DFT results

HISS run on YNiHgSi₂ (space group I4̄m2) (remark: without LO-TO splitting) finished: highest zone-center phonon = 485 cm-1